DFT results

Ta2NbIr [P42/mmc] was studied in rev-vdW-DF2, where its N(E) within ~0.4 eV of EF equals 0.648 states/eV per atom.
Within DFT (PBEsol), Ni_Mn in MnRh2Ga [Fm-3m] (with 12.5% nickel) is found to have a N(E) within ~0.4 eV of EF of 0.619 states/eV per atom, a spin polarization near the Fermi level of 58.43 %, a cell spin magnetic moment of 30.82 μ_B and a largest on-site spin moment of 3.485 μ_B.